## m-HfO2, silicon replacing hafnium (SiHf), charge -1, spin 1/2, about C1 symmetry, nucleus: O with 3 Hf at 2.05 to 2.15 Å, 2.74 Å from the atom with the most spin
PBEsol on HSE06 geometries results
¹⁷O hyperfine coupling (Axx + Ayy + Azz)/3: -28.0 MHz
oxygen-17 anisotropic hyperfine constant b, defined by A∥ = a + 2b: -2.73 MHz
¹⁷O CQ: -0.95 MHz
local spin population from Voronoi analysis: 0.036 electrons

## α-quartz SiO2 (P3221), Zr on Si's site, charge -1, spin 1/2, about C2 symmetry, nucleus: O with 1 Si at 1.58 Å and 1 Zr at 2.00 Å, 2.0 Å from the atom with the most spin, mean of 2 alike
r2SCAN on HSE06 geometries results
remark: a lower, rearranged state exists; in a test radical the isotropic part was over 25% off the all-electron value
¹⁷O hyperfine coupling (Axx + Ayy + Azz)/3: -6.47 MHz
oxygen-17 anisotropic hyperfine constant b, defined by A∥ = a + 2b: -4.37 MHz

## monoclinic indium gallium zinc oxide (InGaZnO4) (No. 10), fluorine–silicon defect pair (F_i–Si_Ga), Ga and Zn ordered in rows, charge +1, spin 1/2, about C1 symmetry, nucleus: O with 1 Ga at 1.87 Å and 2 Zn at 1.96 to 2.05 Å, 2.25 Å from the atom with the most spin
DD-PBE0 on HSE06 geometries results
remark: a lower, rearranged state exists
¹⁷O hyperfine coupling (Axx + Ayy + Azz)/3: -77.3 MHz
oxygen-17 anisotropic hyperfine constant b, defined by A∥ = a + 2b: -53.6 MHz
¹⁷O CQ: -4.29 MHz
local spin population from Voronoi analysis: 0.321 electrons

## theta-Al2O3 (C2/m), vacancy of Al next to a vacancy of O, charge -2, spin 1/2, on the Al site with 4 O at a mean 1.77 Å and the O site with 3 Al at a mean 1.83 Å, about Cs symmetry, nucleus: O with 4 Al at 1.81 to 2.02 Å, 1.99 Å from the atom with the most spin
PBEsol on HSE06 geometries results
¹⁷O hyperfine coupling (Axx + Ayy + Azz)/3: -90.6 MHz
oxygen-17 anisotropic hyperfine constant b, defined by A∥ = a + 2b: -7.29 MHz
¹⁷O CQ: -1.34 MHz
local spin population from Voronoi analysis: 0.065 electrons

## bixbyite In2O3 (Ia-3), Mg on In's site next to a vacancy of In, charge -1, spin 1/2, on the In site with 6 O at a mean 2.18 Å and the In site with 6 O at a mean 2.19 Å, about C1 symmetry, nucleus: O with 1 O at 1.31 Å and 1 In at 2.47 Å, with the most spin
DD-PBE0 on HSE06 geometries results
¹⁷O hyperfine coupling (Axx + Ayy + Azz)/3: -47.3 MHz
oxygen-17 anisotropic hyperfine constant b, defined by A∥ = a + 2b: -90.0 MHz
local spin population from Voronoi analysis: 0.516 electrons

## monoclinic hafnium zirconium oxide (HfZrO4) (No. 7), lanthanum replacing hafnium (LaHf), polar orthorhombic phase, Hf and Zr in alternate (001) planes, charge 0, spin 1/2, about C1 symmetry, nucleus: O with 1 Hf at 2.02 Å, 1 Zr at 2.15 Å, 1 O at 2.28 Å and 1 La at 2.51 Å, 2.28 Å from the atom with the most spin
DD-PBE0 on HSE06 geometries results
remark: a lower, rearranged state exists; the defect's images may have set the spin's place
¹⁷O hyperfine coupling (Axx + Ayy + Azz)/3: -43.9 MHz
oxygen-17 anisotropic hyperfine constant b, defined by A∥ = a + 2b: -63.0 MHz
¹⁷O CQ: -6.31 MHz
local spin population from Voronoi analysis: 0.392 electrons